crystal	symmetry	system	functional	remark	result
Ga3AlSeTe5 (010)	Cm, No. 8	8.3 Å thick	GAM	-	conduction band minimum below the vacuum level 3.77 eV
Hf3CrAl3Ge2	P31m, No. 157	-	r2SCAN	-	N(E) within ~0.4 eV of E_F 0.416 states/eV per atom
Ba2Au (100)	I4/mcm, No. 140	11.8 Å thick	PET-MAD-S 1.6 (machine-learned potential)	-	surface energy per unit area 0.36 J m-2
Sc8C3O	R-3m, No. 166	-	HISS	-	N(E) within ~0.4 eV of E_F 0.429 states/eV per atom
MnGa12	Im-3, No. 204	Co-on-Mn substitution, substitution level 1/4	r2SCAN	doubtful	N(E) within ~0.4 eV of E_F 0.373 states/eV per atom; DOS spin polarization near E_F -8.83 %
MoInO4	Cmmm, No. 65	-	HSE06	-	net spin moment 0.17 μ_B/atom
Nb3GaN	Cmcm, No. 63	-	HSE06	-	calculated band gap 0.00 eV
MnFe2Ni2 (110)	P4/mmm, No. 123	5.2 Å thick	HSE06	-	net spin moment 2.44 μ_B/atom
Mg2Si	Fm-3m, No. 225	Re-on-Mg substitution, substitution level 1/32	HSE06	-	calculated electronic gap between occupied and empty levels 0.000 eV
Si2GeSn	P2/m	(100) surface, 13.3 Å film, hydrogen-capped	r2SCAN+rVV10	-	conduction band minimum below the vacuum level 4.01 eV
HfPtNiIn (110)	F-43m, No. 216	6.8 Å thick	HSE06	-	WF 4.15 eV
BaV3O8	P21/m	Cl substituting for O (site 6 of 6), 6.25% Cl	TASK	-	M_tot per cell 3 μ_B; highest spin magnetic moment among all atomic sites 1.092 μ_B
ordered AlP0.75As0.25 (11-20)	P3m1, No. 156	3.9 Å thick	PBEsol	-	ionisation energy 5.93 eV
Sn3Se4	-	nanosheet	r2SCAN+SOC	-	N(E) within ~0.4 eV of E_F 0.420 states/eV per atom
AlPSe3	R3, No. 146	nanosheet, 1 ML	r2SCAN+D3(BJ)	-	avg. NN distance r_NN 2.364 angstrom; geometric thickness (center to center of the outermost atoms) 3.163 angstrom; a-axis lattice constant 6.427 angstrom
AgAlSeS	I212121, No. 24	-	WC	doubtful: it includes the strain energy of another functional's geometry	ΔH_mix relative to AgAlS2 (I-42d) and AgAlSe2 (I-42d) 4.524 meV per atom
Ni3GeSe4	I-42m	(100) surface, 13.4 Å film	r2SCAN	-	surface energy per unit area 0.65 J m-2
CuTa2Sb3	P-4m2, No. 115	-	mBEEF	-	N(E) within ~0.4 eV of E_F 0.500 states/eV per atom
Ag5Al7	P2/m, No. 10	-	LDA	-	N(E) within ~0.4 eV of E_F 0.335 states/eV per atom
ordered ZrBr1.5Cl1.5	P-62m, No. 189	neutral Zr vacancy, vs. pure elements, 24 atoms/cell	PET-OMat-S+D3(BJ) (machine-learned potential)	-	defect formation enthalpy ΔH_f 1.23 eV
TlAt (001)	Fm-3m, No. 225	14.0 Å thick	HISS	-	ionisation energy 5.74 eV
TiNb2Mo3 (010)	Cmm2, No. 35	11.3 Å thick	HSE03	-	calculated band gap 0.00 eV
Hg6SSe5	Cm, No. 8	neutral Hg vacancy (site 2 of 6), vs. pure elements, 24 atoms/cell	PBEsol	-	defect formation enthalpy ΔH_f 1.93 eV
MgCoPd6	P4/mmm, No. 123	-	BEEF-vdW	-	N(E) within ~0.4 eV of E_F 1.059 states/eV per atom; DOS spin polarization near E_F -35.23 %; highest spin magnetic moment among all atomic sites 2.008 μ_B
ZrAu	P4/nmm, No. 129	In-on-Au substitution, substitution level 1/16	r2SCAN	-	substitution energy E_sub 0.81 eV
ZrIrIn5	P4/mmm, No. 123	neutral Ir vacancy, 28-atom supercell	r2SCAN-L	-	N(E) within ~0.4 eV of E_F 0.448 states/eV per atom
monoclinic Sr2SiO4	-	Cd-on-Si substitution, substitution level 1/4	AM05	doubtful: it includes the strain energy of another functional's geometry	substitution energy E_sub 11.10 eV
Ba2Ga7Sn	P-4m2, No. 115	neutral Ba vacancy, vs. pure elements, 30 atoms/cell	r2SCAN	-	defect formation enthalpy ΔH_f 3.13 eV
ZrTi6Sb6 (10-11)	P6/mmm, No. 191	4.3 Å thick	vdW-DF2	-	WF 4.60 eV
Sc3Rh2Pt	P4/mmm, No. 123	-	r2SCAN+SOC	doubtful: it includes the strain energy of another functional's geometry	formation enthalpy -1.16 eV/atom
Fe6Co2PtNi	P4mm, No. 99	-	HISS	-	N(E) within ~0.4 eV of E_F 0.245 states/eV per atom; DOS spin polarization near E_F -20.79 %; highest spin magnetic moment among all atomic sites 3.556 μ_B
ordered GaP0.5Sb0.5	P1, No. 1	-	PBEsol	-	calculated electronic gap between occupied and empty levels 0.074 eV